| crystal | symmetry | method | remark | maximum zone-center phonon frequency (no LO-TO splitting) [cm^-1] |
|---|---|---|---|---|
| intermetallic HfAuCuZn | #216 | PBEsol | without LO-TO splitting | 155 |